| formula | symmetry | case | theory | remark | magnetization M [μ_B/atom] |
|---|---|---|---|---|---|
| TiNbFe4 | P-3m1 | (10-10) surface, 12.1 Å film | r2SCAN | doubtful | 1.19 |